| formula | space group | theory | result |
|---|---|---|---|
| MgZn5O6 | P31m | MACE-MPA-0 (machine-learned potential) | lowest optical phonon frequency at Γ (imaginary shown as negative) 98.82 cm^-1 |
| germanium carbide | #166 | r2SCAN | theoretical lowest direct bandgap 2.004 eV |